| Crystal | Space group | Case | Functional | Remark | Substitution energy [eV] |
|---|---|---|---|---|---|
| L12 Pt3Sn | Pm-3m | Zn substituting for Pt, 1 in 24 | r2SCAN+D3(BJ) | doubtful | 0.0 |
| RbNaPb2As2 | P3m1, No. 156 | bismuth-for-lead substitution (BiPb) (site 2 of 2), 1 in 8 | PBEsol | doubtful | 0.3 |
| chalcopyrite copper gallium sulfide | - | beryllium-for-copper substitution (BeCu), 1 in 8 | r2SCAN+rVV10 | - | 0.6 |
| TaWSSe3 | P-3m1, No. 164 | antimony-for-selenium substitution (SbSe) (site 2 of 3), 1 in 18 | optB88-vdW | doubtful: it includes the strain energy of another functional's geometry | 2.1 |
| Y2IrSi | C2, No. 5 | gold-for-iridium substitution (AuIr), 1 in 7 | r2SCAN+SOC | doubtful: it includes the strain energy of another functional's geometry | 0.1 |
| V5S8 (pentavanadium octasulfide) | C2/m, No. 12 | lutetium-for-vanadium substitution (Lu_V) (site 3 of 3), 1 in 10 | r2SCAN | - | -2.1 |
| Y5Hf3As8 | R-3m | Ge substituting for As (next to 3 Hf and 3 Y), 1 in 16 | LDA | doubtful: it includes the strain energy of another functional's geometry | 0.9 |
| Ge5Si2C | Pm, No. 6 | arsenic-for-germanium substitution (AsGe) (site 3 of 5), 1 in 20 | PET-MAD-S 1.6 (machine-learned potential) | - | 0.4 |
| Cu3Ge (copper germanide) | P63/mmc, No. 194 | nickel-for-copper substitution (NiCu), 1 in 18 | LDA | doubtful: it includes the strain energy of another functional's geometry | -0.4 |
| stannite-type copper zinc germanium sulfide | - | molybdenum-for-copper substitution (MoCu), 1 in 10 | optB88-vdW | doubtful: it includes the strain energy of another functional's geometry | 1.7 |
| CdZnSeTe | Pmn21 | Cu substituting for Zn, 1 in 8 | r2SCAN | - | 1.5 |
| MgCd2ZnO4 | Cm | Al substituting for Mg (site 1 of 2), 1 in 4 | r2SCAN | - | -1.1 |